First-principles data

[transition-state theory on rev-vdW-DF2//r2SCAN+rVV10] clean TiN(100) surface, reaction Mo(CO)6 → Mo(CO)5* + CO* at a full inhibitor layer of 3-hexyne (bound by hexyne → C6H9* + ½ H2; 2.8 per nm²), 1.78 nm² surface unit cell, gas-phase pressure of 10 Pa (remark: not checked against measurements; from a constrained structure, not a true saddle; its electronic state is in doubt; the product can fall back, so it assumes a further step that takes 1 s; with estimated vibrations): lg(r_net / s⁻¹) per site, competing pathways excluded, T = 150 °C = -20.2, lg(r_net / s⁻¹) per site, competing pathways excluded, T = 250 °C = -19.4, lg(r_net / s⁻¹) per site, competing pathways excluded, T = 350 °C = -18.8
[transition-state theory on HSE06-D3(BJ)//r2SCAN+rVV10] bare amorphous HfO₂ substrate, reaction Ru(tmm)(CO)3 → Ru(tmm)(CO)2* + CO (Ru(tmm)(CO)3 = tricarbonyl(trimethylenemethane)ruthenium) at a full inhibitor layer of aniline (bound by aniline → C6H6N* + H*; 1.7 per nm²), 1.19 nm² surface unit cell, gas-phase pressure of 10 Pa (remark: not checked against measurements; an unconfirmed saddle; one patch of a glass that a learned potential made; with estimated vibrations): lg(r_net / s⁻¹) per site, competing pathways excluded, T = 150 °C = -15.0, lg(r_net / s⁻¹) per site, competing pathways excluded, T = 250 °C = -12.3, lg(r_net / s⁻¹) per site, competing pathways excluded, T = 350 °C = -10.5
[transition-state theory on r2SCAN+rVV10] amorphous Al₂O₃ with 7.2×10¹⁴ OH/cm², reaction O-H* + MoCl5 → O-MoCl4* + HCl at a full inhibitor layer of acetylacetone (enol) (bound by Hacac + OH* → C5H7O2* + H2O; 3.6 per nm²), less one molecule per cell,, 1.11 nm² surface unit cell, gas-phase pressure of 10 Pa (remark: not checked against measurements; a product has no bond to the surface, and might desorb; a surface atom is drawn up, over an unknown barrier; from a constrained structure, not a true saddle; one patch of a glass that a learned potential made; the slab has a lower form; the top may be a constrained point on the way into the layer; with estimated vibrations): lg(r_net / s⁻¹) per site, competing pathways excluded, T = 250 °C = 2.3, lg(r_net / s⁻¹) per site, competing pathways excluded, T = 400 °C = 1.7, lg(r_net / s⁻¹) per site, competing pathways excluded, T = 550 °C = 1.3
[transition-state theory on r2SCAN+rVV10] bare Cu(111), reaction HfCl4 → HfCl3* + Cl* at a full inhibitor layer of butyltrihydroxysilane (bound by Si(nBu)(OH)3 → SiC4H11O3* + ½ H2; 5.4 per nm²), 1.48 nm² cell, gas at 10 Pa (remark: not checked against measurements; from a constrained structure, not a true saddle; includes a rearrangement of the surface; other bonds change too; the product can fall back, so it assumes a further step that takes 1 s; the reference layer relaxed to a lower form; the top may be a constrained point on the way into the layer; with estimated vibrations): lg(r_net / s⁻¹) per site, competing pathways excluded, T = 150 °C = -15.4, lg(r_net / s⁻¹) per site, competing pathways excluded, T = 250 °C = -14.8, lg(r_net / s⁻¹) per site, competing pathways excluded, T = 350 °C = -14.4
[transition-state theory on optB88-vdW//r2SCAN+rVV10] AlN(0001), with NH2 on three in four of the top Al atoms and NH3 on the rest, carrying the product of Mo(cht)(CO)3 → Mo(cht)(CO)2* + CO, reaction Mo(cht)(CO)2* + H2 → MoH(CO)2(cht·H)* (and then MoC9H10O2 leaves to the gas), 1.00 nm² cell, gas at 10 Pa (remark: not checked against measurements; an upper limit; the polar slab has an unscreened field): lg(r_net / s⁻¹) per site, competing pathways excluded, T = 150 °C = -13.3, lg(r_net / s⁻¹) per site, competing pathways excluded, T = 250 °C = -10.1, lg(r_net / s⁻¹) per site, competing pathways excluded, T = 350 °C = -7.9, lg(r_net / s⁻¹) per site, competing pathways excluded, T = 450 °C = -6.3
[transition-state theory on r2SCAN+rVV10] bare Ru(0001), reaction Ru(tmm)(CO)3 → C7H5O3Ru* + H* (by C-H scission; Ru(tmm)(CO)3 = tricarbonyl(trimethylenemethane)ruthenium) at a full inhibitor layer of 1,3-dimethylimidazol-2-ylidene (bound by IMe → C5H7N2* + ½ H2; 3.8 per nm²), less one molecule per cell,, 1.57 nm² cell, gas at 10 Pa (remark: not checked against measurements; assumes that the H is carried off; the top may be a constrained point on the way into the layer; with estimated vibrations): lg(r_net / s⁻¹) per site, competing pathways excluded, T = 150 °C = 2.3, lg(r_net / s⁻¹) per site, competing pathways excluded, T = 250 °C = 1.6, lg(r_net / s⁻¹) per site, competing pathways excluded, T = 350 °C = 1.2
[transition-state theory on optB88-vdW//r2SCAN+rVV10] clean W(110) surface, reaction MoCl5 → MoCl5* (between the inhibitors) at a full inhibitor layer of CF3C2H4SH (bound by CF3C2H4SH → C3H4SF3* + ½ H2; 6.1 per nm²), less one molecule per cell,, 1.48 nm² surface unit cell, gas-phase pressure of 10 Pa (remark: not checked against measurements; from a constrained structure, not a true saddle; the inhibitors move aside, over an unknown barrier; the reference layer relaxed to a lower form; the top may be a constrained point on the way into the layer; with estimated vibrations): lg(r_net / s⁻¹) per site, competing pathways excluded, T = 250 °C = -11.4, lg(r_net / s⁻¹) per site, competing pathways excluded, T = 400 °C = -9.1, lg(r_net / s⁻¹) per site, competing pathways excluded, T = 550 °C = -7.7
[transition-state theory on r2SCAN+rVV10] disordered RuO₂ layer on Ru(0001), with 3.8 OH per nm² (a model of ruthenium's native oxide), reaction RuCpEt(CO)2 → C9H9O2Ru* + H* (by C-H scission; RuCpEt(CO)2 = dicarbonyl(cyclopentadienyl)(ethyl)ruthenium), 1.57 nm² surface unit cell, gas-phase pressure of 10 Pa (remark: this method missed its lab check on sticking probabilities; one patch of a glass that a learned potential made; the product can fall back, so it assumes a further step that takes 1 s): lg(r_net / s⁻¹) per site, competing pathways excluded, T = 150 °C = 3.0, lg(r_net / s⁻¹) per site, competing pathways excluded, T = 250 °C = 0.7, lg(r_net / s⁻¹) per site, competing pathways excluded, T = 350 °C = -1.7, lg(r_net / s⁻¹) per site, competing pathways excluded, T = 450 °C = -3.5